Computed values

isotropic Eliashberg theory in PBEsol run on Li3Ga4 (R3m) finished: superconducting transition temperature from isotropic Eliashberg theory = 0.2 K